LAK on r2SCAN geometries predicts that an O atom (bonded to 1 In and 2 Zn at 1.85 to 2.03 Å) in amorphous InGaZnO4 of low density (5.53 g/cm³) (defect-free, quenched sample 4) (remark: such values missed their lab check; a learned potential made the glass) has an oxygen-17 quadrupolar coupling C_Q of 4.40 MHz.